Simulation summary

* Al2PAs (#160): PBEsol cell volume per atom 21.6 A^3/atom
* CuNiMnIn (#129), (1+1) SL: PET-OMat-S (machine-learned potential) K0 118 GPa